HfTi2IrAu2Al3 (space group Amm2) | DFT-r2SCAN | optical reflectivity R at 450 nm 50 % | optical reflectivity R at 550 nm 52 % | optical reflectivity R at 633 nm 56 % | optical reflectivity R at 650 nm 56 %
tetragonal Al8NiZr2 (space group No. 123) | DFT-r2SCAN | optical reflectivity R at 450 nm 51 % | optical reflectivity R at 550 nm 50 % | optical reflectivity R at 633 nm 48 % | optical reflectivity R at 650 nm 48 %